First-principles data

ordered In₀.₅Ga₀.₅Se (No. 227); HSE06; electronic DOS in a window of about ±0.4 eV centered on the Fermi energy: 0.236 states/eV per atom
Zr₃Te (No. 82); HISS; electronic DOS in a window of about ±0.4 eV centered on the Fermi energy: 0.523 states/eV per atom
Ag2ZnO4 (Fd-3m); r²SCAN (remark: doubtful: a missing or small moment may come from starting with too little spin, or none); electronic DOS in a window of about ±0.4 eV centered on the Fermi energy: 1.032 states/eV per atom
ordered Pd₄Ga₃Sn₀.₅Ge₀.₅ (No. 146), biaxially strained by +1% in the (0001) plane, cell otherwise fixed; BEEF-vdW; electronic DOS in a window of about ±0.4 eV centered on the Fermi energy: 0.245 states/eV per atom; total energy per atom referenced to zero strain: 2.324 meV atom⁻¹; average in-plane stress (σ_xx + σ_yy)/2 (tensile > 0): 2.271 GPa
Si₆C₅Sn (No. 156), at 1.5 gigapascals; HSE06; electronic DOS in a window of about ±0.4 eV centered on the Fermi energy: 0.176 states/eV per atom
NbW₄CrN₆ (No. 187), ferromagnetically ordered; r²SCAN; electronic DOS in a window of about ±0.4 eV centered on the Fermi energy: 0.450 states/eV per atom; spin polarisation near the Fermi level: 3.45 %; largest local spin magnetic moment μ_spin: 3.022 Bohr magnetons
V₄ZrS₁₀ (No. 164), biaxially strained by -1% in the (0001) plane; rev-vdW-DF2; electronic DOS in a window of about ±0.4 eV centered on the Fermi energy: 0.585 states/eV per atom; spin polarisation near the Fermi level: 9.57 %; largest local spin magnetic moment μ_spin: 0.555 Bohr magnetons; total energy per atom referenced to zero strain: 1.483 meV atom⁻¹; average in-plane stress (σ_xx + σ_yy)/2 (tensile > 0): -1.315 GPa
Ti₂W₁₀Al₃Cu (No. 42); vdW-DF-C09; electronic DOS in a window of about ±0.4 eV centered on the Fermi energy: 0.796 states/eV per atom
CuAgC₈As₆ (No. 8); LDA; electronic DOS in a window of about ±0.4 eV centered on the Fermi energy: 0.242 states/eV per atom
Ge₃Bi₂Te₆ (No. 160), uniaxial [112̄0] strain of +0.75%; rVV10; electronic DOS in a window of about ±0.4 eV centered on the Fermi energy: 0.240 states/eV per atom; total energy per atom referenced to zero strain: 0.234 meV atom⁻¹; uniaxial stress (tension positive): 0.323 GPa
YAl₅As₅Se (No. 1); vdW-DF3-opt2; electronic DOS in a window of about ±0.4 eV centered on the Fermi energy: 0.192 states/eV per atom
LuSe2 (Pmmn), +3% uniaxial strain along [100]; PBEsol (remark: doubtful: the cells may differ in a second way, such as a distortion that only some of them made, so their differences needn't come from the stated change); electronic DOS in a window of about ±0.4 eV centered on the Fermi energy: 0.072 states/eV per atom; uniaxial stress (tension positive): 1.273 GPa
Li5MnPt6 (Immm); PBEsol (remark: not the ground state); electronic DOS in a window of about ±0.4 eV centered on the Fermi energy: 0.489 states/eV per atom; spin polarisation near the Fermi level: 18.68 %; shear modulus (VRH average): 52.59 GPa; isotropic Young's modulus in the Voigt–Reuss–Hill (VRH) scheme: 137.2 GPa; largest local spin magnetic moment μ_spin: 3.421 Bohr magnetons; VRH Poisson's ratio: 0.304
Mo₂Ru₇Co₃ (No. 6), strained +2.25% in shear between [100] and [010]; HSE06; electronic DOS in a window of about ±0.4 eV centered on the Fermi energy: 0.556 states/eV per atom; spin polarisation near the Fermi level: -3.28 %; largest local spin magnetic moment μ_spin: 2.086 Bohr magnetons
Ir2Bi5O12 (C2/m), +1.5% shear strain between [001] and [010]; r²SCAN; electronic DOS in a window of about ±0.4 eV centered on the Fermi energy: 0.296 states/eV per atom; total energy per atom referenced to zero strain: 0.441 meV atom⁻¹; shear stress component: 0.653 GPa
Cr₅Ge₃C (No. 193), uniaxial [0001] strain of -3.6%; MVS; electronic DOS in a window of about ±0.4 eV centered on the Fermi energy: 0.730 states/eV per atom; spin polarisation near the Fermi level: 40.57 %; largest local spin magnetic moment μ_spin: 2.265 Bohr magnetons
Y₃Ni₄Pb₄ (No. 71); PBEsol; electronic DOS in a window of about ±0.4 eV centered on the Fermi energy: 0.701 states/eV per atom
VF₃ (No. 221), ↑↑ spin arrangement; PBEsol; electronic DOS in a window of about ±0.4 eV centered on the Fermi energy: 0.590 states/eV per atom; spin polarisation near the Fermi level: 99.98 %; largest local spin magnetic moment μ_spin: 1.854 Bohr magnetons
Hf₂NbSnS₈ (No. 10); LDA (VWN); electronic DOS in a window of about ±0.4 eV centered on the Fermi energy: 0.272 states/eV per atom
SiTe2 (Pa-3), +1.6% uniaxial strain along [111]; OFR2; electronic DOS in a window of about ±0.4 eV centered on the Fermi energy: 0.584 states/eV per atom
Ca2CrP3 (P-1), -3% biaxial strain in the (001) plane; HSE06; electronic DOS in a window of about ±0.4 eV centered on the Fermi energy: 0.188 states/eV per atom; total energy per atom referenced to zero strain: 10.68 meV atom⁻¹; average in-plane stress (σ_xx + σ_yy)/2 (tensile > 0): -2.874 GPa
In₆S₂Se₂Te₅ (No. 12), in the unit cell of Sb₆S₂Se₂Te₅; TM; electronic DOS in a window of about ±0.4 eV centered on the Fermi energy: 0.259 states/eV per atom
Co₄RhNiAl₆ (No. 44), uniaxial [001] strain of +1%; PBEsol; electronic DOS in a window of about ±0.4 eV centered on the Fermi energy: 0.514 states/eV per atom; spin polarisation near the Fermi level: 5.42 %; largest local spin magnetic moment μ_spin: 0.173 Bohr magnetons; total energy per atom referenced to zero strain: 0.913 meV atom⁻¹; uniaxial stress (tension positive): 2.491 GPa
C₁₀H₁₂Cl₂AuN₄O₂ (No. 2); PBEsol (remark: doubtful: a missing or small moment may come from starting with too little spin, or none); electronic DOS in a window of about ±0.4 eV centered on the Fermi energy: 0.089 states/eV per atom
Cr3AgS8 (C2/m); LDA; electronic DOS in a window of about ±0.4 eV centered on the Fermi energy: 0.426 states/eV per atom; spin polarisation near the Fermi level: 8.63 %; largest local spin magnetic moment μ_spin: 2.528 Bohr magnetons
TaRuW₂Mo₂ (No. 139), in the unit cell of TaTiW₂Mo₂; PBEsol; electronic DOS in a window of about ±0.4 eV centered on the Fermi energy: 0.983 states/eV per atom
Ta₇Pt₆ (No. 166), uniaxial [112̄0] strain of -1.5%; BEEF-vdW; electronic DOS in a window of about ±0.4 eV centered on the Fermi energy: 0.723 states/eV per atom
MoWCoNi₂Si₄ (No. 1); r²SCAN; electronic DOS in a window of about ±0.4 eV centered on the Fermi energy: 0.462 states/eV per atom
Mo₄Cr₃WMn₄Ga₄ (No. 215); PBEsol; electronic DOS in a window of about ±0.4 eV centered on the Fermi energy: 0.814 states/eV per atom; spin polarisation near the Fermi level: -43.86 %; largest local spin magnetic moment μ_spin: 1.298 Bohr magnetons
LaMn₂GeSi (No. 107), ferromagnetic (100) planes stacked antiferromagnetically; r²SCAN; electronic DOS in a window of about ±0.4 eV centered on the Fermi energy: 0.482 states/eV per atom; largest local spin magnetic moment μ_spin: 3.269 Bohr magnetons
HfTaO₄ (No. 129), at 5 gigapascals; GAM (remark: doubtful: the average over energy may be far from the value at the Fermi level itself, and can even change the other way); electronic DOS in a window of about ±0.4 eV centered on the Fermi energy: 0.688 states/eV per atom
ScHfCoZn (P4mm), spins alternating (110) planes; PBEsol; electronic DOS in a window of about ±0.4 eV centered on the Fermi energy: 0.778 states/eV per atom; energy difference ΔE relative to the calculation started from ferromagnetic (FM) order: -2.04 meV per Co atom